DFT results

Task: estimate the harmonic transition-state theory on optB88-vdW//rev-vdW-DF2 result for the reaction Ru(dmbd)(CO)3* → Ru(CH3C(CH)C(CH2)CH3)(CO)3* + H* on Ru(10-15) precovered with 1.2 dmbd per nm² (1.69 nm² cell, dmbd: 2,3-dimethylbutadiene) (remark: the same calculation in rev-vdW-DF2 missed its lab check on clean surfaces' barriers; an adsorbed state may be short-lived; may be too fast, as any rise to the separated fragments isn't counted).
Answer: 200 °C forward rate constant, log10(k/s⁻¹) 3.9, 300 °C forward rate constant, log10(k/s⁻¹) 5.2 and 400 °C forward rate constant, log10(k/s⁻¹) 6.1

Task: estimate the harmonic transition-state theory on r2SCAN+rVV10//rev-vdW-DF2 result for the cleavage of CH₃CH₂I* into CH₃CHI* and H* on the (111) face of rhodium predosed with 2.5 Me-amd per square nanometre (1.57 nm² cell, Me-amd: N,N'-dimethylacetamidinate) (remark: the same calculation in rev-vdW-DF2 missed its lab check on clean surfaces' barriers; the barrier may be too high, as the path starts above the reactants' lowest state; the slab's lower magnetic state isn't used).
Answer: 200 °C forward rate constant, log10(k/s⁻¹) 2.3, 300 °C forward rate constant, log10(k/s⁻¹) 3.9, 400 °C forward rate constant, log10(k/s⁻¹) 5.0 and log10(k_rev/s⁻¹) at 300 °C, per site at unit coverages 6.9

Q: What does harmonic transition-state theory on RPBE//rev-vdW-DF2 give for the reaction Mo(CH2CHCH2)Cp(CO)2* → Mo(CH2CHCH2)Cp(CO)* + CO* on Mo(321) precovered with 1.8 (Cp) per nm² (1.67 nm² cell) (remark: an adsorbate's ring lies on the surface, and has nearly left its metal; it may split as it lands; may be too fast, as any rise to the separated fragments isn't counted)?
A: The 200 °C forward rate constant, log10(k/s⁻¹) is 9.5, the 300 °C forward rate constant, log10(k/s⁻¹) is 10.2 and the 400 °C forward rate constant, log10(k/s⁻¹) is 10.7.

Q: What does harmonic transition-state theory on r2SCAN+rVV10//rev-vdW-DF2 give for the reaction Ir(hfac)* → Ir* + hfac* on Ir(100) (hfac: hexafluoroacetylacetonate) (remark: the same calculation in rev-vdW-DF2 missed its lab check on barriers; an earlier saddle may be higher; no saddle was found on the path)?
A: The 200 °C forward rate constant, log10(k/s⁻¹) is 4.6, the 300 °C forward rate constant, log10(k/s⁻¹) is 6.3, the 400 °C forward rate constant, log10(k/s⁻¹) is 7.5 and the log10(k_rev/s⁻¹) at 300 °C, per site at unit coverages is 5.5.

Q: What does harmonic transition-state theory on optB88-vdW//rev-vdW-DF2 give for the reaction SiI* + H* → HI* + Si* on Co/Si-terminated CoSi2(110) (remark: the same calculation in rev-vdW-DF2 missed its lab check on barriers; only an estimate, as no saddle converged)?
A: The 200 °C forward rate constant per site at unit coverages, log10(k/s⁻¹) is -3.1, the 300 °C forward rate constant per site at unit coverages, log10(k/s⁻¹) is -0.2, the 400 °C forward rate constant per site at unit coverages, log10(k/s⁻¹) is 1.8 and the log10(k_rev/s⁻¹) at 300 °C, per site at unit coverages is 9.0.

Q: What does harmonic transition-state theory on RPBE//rev-vdW-DF2 give for Si₃H₈* → SiH₃SiH₂* + SiH₃* on the (100) face of CoSi, Co/Si-terminated, with 1.3 iPr-amd nm⁻² preadsorbed (1.56 nm² cell, iPr-amd: N,N'-diisopropylacetamidinate) (remark: an adsorbate has partly split; an adsorbed state may be short-lived; it may split as it lands)?
A: The 200 °C forward rate constant, log10(k/s⁻¹) is 8.0, the 300 °C forward rate constant, log10(k/s⁻¹) is 8.9 and the 400 °C forward rate constant, log10(k/s⁻¹) is 9.5.